Simulation summary

Within harmonic transition-state theory on RPBE//rev-vdW-DF2, the dissociation of adsorbed CH$_{3}$CH$_{2}$OH into adsorbed CH$_{3}$CHOH and H on CH$_{2}$CHCHCH$_{2}$-precovered Mo(110) (1.8 CH$_{2}$CHCHCH$_{2}$ per nm²) (in-plane cell area 1.12 nm²) (remark: any barrier to entering the layer is left out) is found to have a log10 of the reactive uptake coefficient at 300 °C, excluding site blocking by the layer of -10.8.
the dissociation of adsorbed RhCl(CO)$_{2}$ into adsorbed Rh(CO)$_{2}$ and Cl on NH-precovered Rh(111) (6.0 NH per nm²) (in-plane cell area 1.01 nm²) was studied in harmonic transition-state theory on optB88-vdW//rev-vdW-DF2 (remark: the same calculation in rev-vdW-DF2 missed its lab check on clean surfaces' barriers; the barrier may be too high, as the path starts above the reactants' lowest state; the saddle has no imaginary mode on a rigid slab; may be too fast, as any rise to the separated fragments isn't counted), where its log10 of the reactive uptake coefficient at 300 °C, excluding site blocking by the layer equals 0.0.
Within harmonic transition-state theory on rev-vdW-DF2, the reaction O2* → 2 O* on Ru(0001) precovered with 1.3 chd per nm² (1.59 nm² cell, chd: 1,3-cyclohexadiene) (remark: this method missed its lab check on clean surfaces' barriers; the search may have missed a lower arrangement of the layer; any barrier to entering the layer is left out; the saddle is mainly another motion than the bond's breaking) is found to have a log10 of the reactive uptake coefficient at 300 °C, excluding site blocking by the layer of 0.0.
N$_{2}$H$_{4}$(ads) → 2 NH$_{2}$(ads) on Ir(111) with 13.6 preadsorbed F atoms per nm² (in-plane cell area 1.03 nm²) was studied in harmonic transition-state theory on optB88-vdW//rev-vdW-DF2 (remark: the same calculation in rev-vdW-DF2 missed its lab check on clean surfaces' barriers; any barrier to entering the layer is left out; no saddle, and the path may rise further), where its log10 of the reactive uptake coefficient at 300 °C, excluding site blocking by the layer equals 0.0.
the reaction Cu(acac)2* → Cu(CH3C(O)CHC(CH2)O)(acac)* + H* on Al-terminated θ-CuAl2(001) precovered with 3.8 CH3 per nm² (1.83 nm² cell, acac: acetylacetonate) was studied in harmonic transition-state theory on rev-vdW-DF2 (remark: this method missed its lab check on clean surfaces' barriers; the surface itself rearranges; the search may have missed a lower arrangement of the layer; may be too fast, as any rise to the separated fragments isn't counted), where its log10 of the reactive uptake coefficient at 300 °C, excluding site blocking by the layer equals 0.0.
the reaction Ni(iPr-amd)2* → Ni(iPr-amd)* + iPr-amd* on Al/Ni-terminated NiAl(110) precovered with 0.6 iPr-amd per nm² (1.64 nm² cell, iPr-amd: N,N'-diisopropylacetamidinate) was studied in harmonic transition-state theory on r²SCAN+rVV10//rev-vdW-DF2 (remark: the same calculation in rev-vdW-DF2 missed its lab check on clean surfaces' barriers; the barrier may be far too high, as the top wasn't joined to the reactant; any barrier to entering the layer is left out; no saddle, as the path falls straight to the products; may be too fast, as any rise to the separated fragments isn't counted), where its log10 of the reactive uptake coefficient at 300 °C, excluding site blocking by the layer equals -0.3.
Within harmonic transition-state theory on r²SCAN+rVV10//rev-vdW-DF2, the surface step Al(acac)I2(ads) → Al(acac)I(ads) + I(ads) on RhAl(110) (Al/Rh termination) (acac: acetylacetonate) (remark: the same calculation in rev-vdW-DF2 missed its lab check on barriers; the barrier may be too low, as DFT didn't follow the whole path) is found to have a log10 of the reactive uptake coefficient per gas-surface collision at T = 300 °C of 0.0.
Within harmonic transition-state theory on rev-vdW-DF2, the reaction Si3H8* → SiH3SiH2SiH2* + H* on Si-terminated tetragonal MoSi2(112) precovered with 12.1 O per nm² (1.24 nm² cell) (remark: this method missed its lab check on clean surfaces' barriers; the layer has a lower arrangement that the search missed; the surface itself rearranges; may include a further rebuilding of the surface; any barrier to entering the layer is left out; the saddle is mainly another motion than the bond's breaking) is found to have a log10 of the reactive uptake coefficient at 300 °C, excluding site blocking by the layer of -5.7.
the splitting of surface-bound SiI$_{2}$ into adsorbed SiI and one iodine adatom on the silicon-terminated (111) face of C54-structure TiSi$_{2}$ precovered with 17.6 extra silicon atoms per square nanometer (in-plane cell area 1.36 nm²) was studied in harmonic transition-state theory on optB88-vdW//rev-vdW-DF2 (remark: the same calculation in rev-vdW-DF2 missed its lab check on clean surfaces' barriers; the layer has a lower arrangement that the search missed; the surface itself rearranges; the layer rearranges into a lower form than its reference; the search may have missed a lower arrangement of the layer), where its log10 of the reactive uptake coefficient per gas-surface collision at T = 300 °C equals 0.0.